DFT results

Mn2CoPt9 (P-3m1) was studied in PET-OMat-S (machine-learned potential) (remark: not the ground state), where its bulk modulus B equals 207 GPa.

potassium hexafluoroaurate (No. 148) (cell parameters taken from RbAuF6) was studied in vdW-DF-C09, where its theoretical Eg equals 1.81 eV.